Calculated properties

r2SCAN+rVV10 with PBEsol's Born charges and ε∞ predicts that perovskite BaZrO3 with 1 Y for Zr and 1 Nb for Zr in 8 formula units (lowest arrangement found, stress-free, space group P4/m, pseudocubic axes a ≤ b ≤ c, single domain at 0 K and fixed strain) (remark: this method missed its lab check) has a ⟨εs⟩ of 94.4, a static dielectric tensor component εaa of 119, a static εr along b of 119 and a c-axis static κ of 44.8.
r2SCAN+rVV10 predicts that P21/c monoclinic HfO₂ with cation-site La (3.12%) and anion-site H (1.56%) (0 GPa, Hf₃₁LaO₆₃H quasirandom supercell, single configuration) has a mean strain-clamped static permittivity, electronic plus ionic of 17.6, an ε_min^S (static, smallest principal value) of 14.6, a second-largest principal static permittivity at constant strain of 18.4 and a highest principal static k value at fixed strain of 19.9.
PBEsol gives monoclinic (P21/c) HfO2 with Y on 3.12% of the cation sites and V on 3.12% of the cation sites (stress-free, one quasi-random Hf30YVO64 cell) a mean strain-clamped static permittivity, electronic plus ionic of 19.9, an ε_min^S (static, smallest principal value) of 15.7, a second-largest principal static permittivity at constant strain of 20.9 and a highest principal static k value at fixed strain of 23.0.
HSE06 gives tetragonal (P42/nmc) HfO2 with Al on 3.12% of the cation sites, Sc on 3.12% of the cation sites and compensating vacancies on 1.56% of the O sites (stress-free, one quasi-random Hf30AlScO63 cell) (remark: the same calculation in r2SCAN+rVV10 missed its lab check; the tetragonal cell is distorted, and is tetragonal only on average) a mean strain-clamped static permittivity, electronic plus ionic of 27.5, an ε_min^S (static, smallest principal value) of 19.2, a second-largest principal static permittivity at constant strain of 28.4 and a highest principal static k value at fixed strain of 34.9.
HSE06 predicts that polar orthorhombic (Pca21) HfO2 with La on 12.5% of the cation sites and compensating vacancies on 3.12% of the O sites, with the dopants filling adjacent cation planes in turn, normal to the polar phase's c axis (stress-free, Hf28La4O62 cell) (remark: the polar phase is strongly distorted) has a mean strain-clamped static permittivity, electronic plus ionic of 22.8, an εa at fixed strain (static, long axis) of 22.1, an ε22(0), electronic plus ionic, at fixed strain of 23.0 and a polar-axis (c) static dielectric constant, strain-clamped of 23.3.
r2SCAN gives the P21/c monoclinic phase of HfO₂ with Tm dopants at 6.25% of cation sites and charge-neutralizing O vacancies at 1.56% of sites (0 GPa, Hf₃₀Tm₂O₆₃ quasirandom supercell, single configuration) a mean strain-clamped static permittivity, electronic plus ionic of 17.4, an ε_min^S (static, smallest principal value) of 14.6, a second-largest principal static permittivity at constant strain of 18.1 and a highest principal static k value at fixed strain of 19.5.
PBEsol predicts that (W + N)-doped rutile TiO₂ (16-f.u. cell, 1 Ti replaced with W, 2 O replaced with N) (lowest-energy configuration found, zero stress, Fmm2, ideal rutile axes a ≤ b, single domain at 0 K, clamped strain) (remark: the same calculation in r2SCAN+rVV10 missed its lab check; a very soft mode makes the permittivity uncertain along one axis; functionals disagree over twofold along one direction; the cell is polar, so this may be a frozen ferroelectric's response; undoped rutile TiO2 comes out much too soft) has a ⟨εs⟩ of 293, a static dielectric tensor component εaa of 339, a static εr along b of 339 and a c-axis static κ of 200.
r2SCAN+rVV10 predicts that cation-codoped polar orthorhombic HfO₂ containing Mg (3.12% of cation sites) and W (3.12% of cation sites) (0 GPa, Hf₃₀MgWO₆₄ quasirandom supercell, single configuration) has a mean strain-clamped static permittivity, electronic plus ionic of 21.6, an εa at fixed strain (static, long axis) of 19.3, an ε22(0), electronic plus ionic, at fixed strain of 23.3 and a polar-axis (c) static dielectric constant, strain-clamped of 22.4.
r2SCAN gives tetragonal (P42/nmc) ZrO2 with Nd on 6.25% of the cation sites and compensating vacancies on 1.56% of the O sites (clamped to the polar phase's (001) plane at 0% biaxial strain, in its own lowest orientation, one quasi-random Zr30Nd2O63 cell) (remark: the same calculation in r2SCAN+rVV10 missed its lab check) a mean strain-clamped static permittivity, electronic plus ionic of 46.5, a clamped static out-of-plane κ for a fourfold axis lying in the film plane of 56.3, an ε_min^S (static, smallest principal value) of 20.6, a second-largest principal static permittivity at constant strain of 52.3 and a highest principal static k value at fixed strain of 66.7.
r2SCAN+rVV10 with PBEsol's Born charges and ε∞ predicts that (Mg, Sb) co-doped anatase TiO₂ (4 Mg_Ti + 8 Sb_Ti in 12 f.u.) (stress-free monoclinic cell (Cm), most stable ordering examined, axes of the anatase prototype with a ≤ b, constant-strain values for one domain at 0 K) (remark: this method missed its lab check) has a ⟨εs⟩ of 8.96, a static dielectric tensor component εaa of 9.47, a static εr along b of 9.23 and a c-axis static κ of 8.16.
PBEsol predicts that anatase TiO2 with 1 La for Ti and 1 Sb for Ti in 16 formula units (lowest arrangement found, stress-free, space group P1, the ideal anatase cell's axes a ≤ b, single domain at 0 K and fixed strain) (remark: the same calculation in r2SCAN+rVV10 missed its lab check; functionals give different space groups; the cell is polar, so this may be a frozen ferroelectric's response) has a ⟨εs⟩ of 42.3, a static dielectric tensor component εaa of 41.1, a static εr along b of 60.4 and a c-axis static κ of 25.4.
r2SCAN+rVV10 gives tetragonal (P42/nmc) HfO₂ co-doped with 3.12 at.% Sr and 3.12 at.% Mo (cation basis) (0 GPa, Hf₃₀SrMoO₆₄ quasirandom supercell, single configuration) (remark: this method missed its lab check; the tetragonal cell is distorted, and is tetragonal only on average; the cell is held, and may deform if free; linear only in small fields) a mean strain-clamped static permittivity, electronic plus ionic of 43.8, an ε_min^S (static, smallest principal value) of 19.3, a second-largest principal static permittivity at constant strain of 44.4 and a highest principal static k value at fixed strain of 67.9.
r2SCAN+rVV10 with PBEsol's Born charges and ε∞ gives perovskite-phase KTaO₃ ((110) film at +2% biaxial strain, space group Cmm2, pseudocubic axes a ≤ b, single domain at 0 K and fixed strain) (remark: this method missed its lab check; the cell is polar, so this may be a frozen ferroelectric's response; the soft mode is very sensitive to the pseudopotentials) a ⟨εs⟩ of 153, a static k value in the film thickness direction of 161, a static dielectric tensor component εaa of 211, a static εr along b of 211 and a c-axis static κ of 36.2.
r2SCAN+rVV10 predicts that tetragonal (P42/nmc) Hf0.5Zr0.5O2 with N on 3.12% of the anion sites and F on 3.12% of the anion sites (stress-free, one quasi-random Hf16Zr16O60N2F2 cell) (remark: this method missed its lab check; the tetragonal cell is distorted, and is tetragonal only on average) has a mean strain-clamped static permittivity, electronic plus ionic of 38.2, an ε_min^S (static, smallest principal value) of 19.4, a second-largest principal static permittivity at constant strain of 43.6 and a highest principal static k value at fixed strain of 51.5.
LDA gives tetragonal P42/nmc HfO₂ with Be substituting 3.12% of the cation sites and charge-compensating vacancies on 1.56% of the O sites (Hf₃₁BeO₆₃ SQS supercell, one configuration, matched to the polar phase's (111) plane at -2% biaxial strain, own lowest-energy orientation) (remark: the same calculation in r2SCAN+rVV10 missed its lab check; the tetragonal cell is distorted, and is tetragonal only on average) a mean strain-clamped static permittivity, electronic plus ionic of 28.2, a static ε^S33 in the film frame, fourfold axis at ~55° to the film normal of 29.8, an ε_min^S (static, smallest principal value) of 19.9, a second-largest principal static permittivity at constant strain of 32.2 and a highest principal static k value at fixed strain of 32.5.
PBEsol gives rutile TiO₂ with 2 Ti replaced by Al and 1 by Mo in a supercell of 16 formula units (lowest-energy configuration found, relaxed at zero stress, space group Cm, ideal rutile axes a ≤ b, single domain, clamped, 0 K) (remark: the same calculation in r2SCAN+rVV10 missed its lab check; functionals disagree on whether it's polar; the cell is polar, so this may be a frozen ferroelectric's response; undoped rutile TiO2 comes out much too soft) a ⟨εs⟩ of 251, a static dielectric tensor component εaa of 221, a static εr along b of 221 and a c-axis static κ of 313.
LDA gives tetragonal (P42/nmc) HfO2 with Sc on 12.5% of the cation sites and W on 6.25% of the cation sites (stress-free, one quasi-random Hf26Sc4W2O64 cell) (remark: the same calculation in r2SCAN+rVV10 missed its lab check; the tetragonal cell is distorted, and is tetragonal only on average) a mean strain-clamped static permittivity, electronic plus ionic of 31.0, an ε_min^S (static, smallest principal value) of 22.8, a second-largest principal static permittivity at constant strain of 33.2 and a highest principal static k value at fixed strain of 37.1.
r2SCAN+rVV10 predicts that tetragonal (P42/nmc) HfO2 with Mg on 3.12% of the cation sites and Nb on 6.25% of the cation sites (stress-free, one quasi-random Hf29Nb2MgO64 cell) (remark: this method missed its lab check; the cell is held, and may deform if free; functionals disagree widely) has a mean strain-clamped static permittivity, electronic plus ionic of 68.7, an ε_min^S (static, smallest principal value) of 17.5, a second-largest principal static permittivity at constant strain of 87.3 and a highest principal static k value at fixed strain of 101.5.
PBEsol gives rutile TiO2 with 4 interstitial H and 1 Ti vacancy in 16 formula units (lowest arrangement found, stress-free, space group P1, the ideal rutile cell's axes a ≤ b, single domain at 0 K and fixed strain) (remark: the same calculation in r2SCAN+rVV10 missed its lab check; the rutile cell can't hold a distortion that may lower it; a very soft mode makes the permittivity uncertain along one axis; functionals disagree over twofold along one direction; the cell is polar, so this may be a frozen ferroelectric's response; undoped rutile TiO2 comes out much too soft) a ⟨εs⟩ of 312, a static dielectric tensor component εaa of 224, a static εr along b of 195 and a c-axis static κ of 520.
HSE06 predicts that the P21/c monoclinic phase of Hf₀.₅Zr₀.₅O₂ with Pr dopants at 18.8% of cation sites and charge-neutralizing O vacancies at 4.69% of sites (0 GPa, Hf₁₃Zr₁₃Pr₆O₆₁ quasirandom supercell, single configuration) (remark: the monoclinic phase is strongly distorted) has a mean strain-clamped static permittivity, electronic plus ionic of 19.7, an ε_min^S (static, smallest principal value) of 16.8, a second-largest principal static permittivity at constant strain of 19.6 and a highest principal static k value at fixed strain of 22.6.
LDA predicts that tetragonal (P42/nmc) ZrO2 with Y on 6.25% of the cation sites and V on 6.25% of the cation sites (stress-free, one quasi-random Zr28Y2V2O64 cell) (remark: the same calculation in r2SCAN+rVV10 missed its lab check) has a mean strain-clamped static permittivity, electronic plus ionic of 34.4, an ε_min^S (static, smallest principal value) of 29.4, a second-largest principal static permittivity at constant strain of 30.3 and a highest principal static k value at fixed strain of 43.4.
r2SCAN+rVV10 gives monoclinic (P21/c) HfO2 with Al on 6.25% of the cation sites, Gd on 6.25% of the cation sites and compensating vacancies on 3.12% of the O sites (stress-free, one quasi-random Hf28Al2Gd2O62 cell) a mean strain-clamped static permittivity, electronic plus ionic of 18.0, an ε_min^S (static, smallest principal value) of 15.8, a second-largest principal static permittivity at constant strain of 17.9 and a highest principal static k value at fixed strain of 20.4.
LDA gives cation-codoped polar orthorhombic Hf₀.₅Zr₀.₅O₂ containing Y (6.25% of cation sites) and P (6.25% of cation sites) (0 GPa, Hf₁₄Zr₁₄Y₂P₂O₆₄ quasirandom supercell, single configuration) a mean strain-clamped static permittivity, electronic plus ionic of 23.3, an εa at fixed strain (static, long axis) of 20.1, an ε22(0), electronic plus ionic, at fixed strain of 23.8 and a polar-axis (c) static dielectric constant, strain-clamped of 25.9.
r2SCAN+rVV10 gives Hf₀.₇₅Zr₀.₂₅O₂:Ti (Pca2₁, Ti on 6.25% of cation sites) (0 GPa, Hf₂₃Zr₇Ti₂O₆₄ quasirandom supercell, single configuration) a mean strain-clamped static permittivity, electronic plus ionic of 24.0, an εa at fixed strain (static, long axis) of 21.0, an ε22(0), electronic plus ionic, at fixed strain of 26.3 and a polar-axis (c) static dielectric constant, strain-clamped of 24.7.
HSE06 predicts that tetragonal (P42/nmc) Hf₀.₅Zr₀.₅O₂ co-doped with 3.12 at.% Ga and 3.12 at.% P (cation basis) (0 GPa, Hf₁₅Zr₁₅GaPO₆₄ quasirandom supercell, single configuration) (remark: the same calculation in r2SCAN+rVV10 missed its lab check; the tetragonal cell is distorted, and is tetragonal only on average; linear only in small fields) has a mean strain-clamped static permittivity, electronic plus ionic of 36.6, an ε_min^S (static, smallest principal value) of 21.7, a second-largest principal static permittivity at constant strain of 41.5 and a highest principal static k value at fixed strain of 46.6.
PBEsol gives P21/c monoclinic Hf₀.₅Zr₀.₅O₂ with cation-site La (3.12%) and anion-site H (1.56%) (0 GPa, Zr₁₆Hf₁₅LaO₆₃H quasirandom supercell, single configuration) a mean strain-clamped static permittivity, electronic plus ionic of 19.8, an ε_min^S (static, smallest principal value) of 16.3, a second-largest principal static permittivity at constant strain of 20.6 and a highest principal static k value at fixed strain of 22.4.
PBEsol gives the P21/c monoclinic phase of Hf₀.₇₅Zr₀.₂₅O₂ with Ca dopants at 6.25% of cation sites and charge-neutralizing O vacancies at 3.12% of sites (0 GPa, Hf₂₃Zr₇Ca₂O₆₂ quasirandom supercell, single configuration) a mean strain-clamped static permittivity, electronic plus ionic of 18.4, an ε_min^S (static, smallest principal value) of 15.5, a second-largest principal static permittivity at constant strain of 19.3 and a highest principal static k value at fixed strain of 20.4.
LDA gives perovskite SrTiO₃ with 4 Sr replaced by Ba in a supercell of 8 formula units (one quasi-random cell, (111) film clamped to the lattice of SrRuO3, space group Cc, pseudocubic axes a ≤ b ≤ c, single domain at 0 K and fixed strain) (remark: the same calculation in r2SCAN+rVV10 missed its lab check; functionals disagree over twofold along one direction; for one orientation of the dopants; the cell is polar, so this may be a frozen ferroelectric's response; omits the quantum motion that keeps real SrTiO3 non-polar) a ⟨εs⟩ of 360, a static k value in the film thickness direction of 318, a static dielectric tensor component εaa of 352, a static εr along b of 352 and a c-axis static κ of 377.
HSE06 predicts that the P21/c monoclinic phase of HfO₂ with K dopants at 6.25% of cation sites and charge-neutralizing O vacancies at 4.69% of sites (0 GPa, Hf₃₀K₂O₆₁ quasirandom supercell, single configuration) has a mean strain-clamped static permittivity, electronic plus ionic of 16.8, an ε_min^S (static, smallest principal value) of 14.8, a second-largest principal static permittivity at constant strain of 17.8 and a highest principal static k value at fixed strain of 17.8.
r2SCAN+rVV10 with PBEsol's Born charges and ε∞ predicts that perovskite BaTiO₃ with 4 Ba replaced by La and 4 Ti by Al in a supercell of 8 formula units (one SQS cell, fully relaxed to zero stress, Cc symmetry, pseudocubic axes with a ≤ b ≤ c, single domain at 0 K, constant strain) (remark: this method missed its lab check) has a ⟨εs⟩ of 62.7, a static dielectric tensor component εaa of 53.6, a static εr along b of 53.6 and a c-axis static κ of 80.9.
PBEsol predicts that orthorhombic Pca2_1 HfO₂:Mg (3.12% of cation sites) with compensating vacancies on 1.56% and additional uncompensated vacancies on 1.56% of the O sites (0 GPa, Hf₃₁MgO₆₂ quasirandom supercell, single configuration) (remark: not checked against measurements) has a mean strain-clamped static permittivity, electronic plus ionic of 22.2, an average high-frequency dielectric constant ε∞ of 5.24, an εa at fixed strain (static, long axis) of 19.6, an ε22(0), electronic plus ionic, at fixed strain of 24.1 and a polar-axis (c) static dielectric constant, strain-clamped of 22.9.
r2SCAN+rVV10 predicts that carbon-doped ZrO₂, monoclinic P21/c polymorph, 3.12% anion-site substitution, 3.12% of O sites vacant as compensation (Zr₃₂C₂O₆₀ supercell, zero stress) has a mean strain-clamped static permittivity, electronic plus ionic of 19.7, an ε_min^S (static, smallest principal value) of 17.4, a second-largest principal static permittivity at constant strain of 20.7 and a highest principal static k value at fixed strain of 20.9.